compound	system	functional	remark	log10 of the site-normalized net reaction rate in s⁻¹ at 150 °C, with competing channels neglected	log10 of the site-normalized net reaction rate in s⁻¹ at 250 °C, with competing channels neglected	log10 of the site-normalized net reaction rate in s⁻¹ at 350 °C, with competing channels neglected	log10 of the site-normalized net reaction rate in s⁻¹ at 450 °C, with competing channels neglected
amorphous SiO2 film surface with an areal OH density of 4.1/nm²	reaction O-H* + HfI4 → O-HfI3* + HI, 1.45 nm² slab cell, gas phase at 10 Pa	transition-state theory on ωB97M-V//r2SCAN+rVV10	r2SCAN+rVV10 missed its lab check on sticking probabilities; one patch of a glass that a learned potential made; the adsorbed and transition states count from slightly different forms of the surface; the slab has a lower form	4.0	3.9	3.9	3.9